Computed values

## tetragonal Si$_5$C [I$\bar{4}$m2], +2.25% (001) biaxial strain, out-of-plane dimension fixed
DFT-r2SCAN results
average distance from each atom to its closest neighbor: 2.202 Å
shortest Si–X distance (X in the first shell): 2.090 Å
distance from Si to its farthest first-shell neighbor: 2.321 Å

## orthorhombic Ta$_2$O$_5$ [Cmmm], (010)-plane biaxial strain: +2.4%
DFT-r2SCAN results
frequency of the lowest Γ-point optical mode (negative values denote imaginary frequencies): -248.8 1/cm
average high-frequency dielectric constant: 5.033
zero-frequency electronic refractive index (directional average): 2.244
expt.: unstrained Ta2O5 (phase not stated): electronic permittivity = 4.84 (refractive index squared), refractive index = 2.24 (single crystal, at 514.5 nm)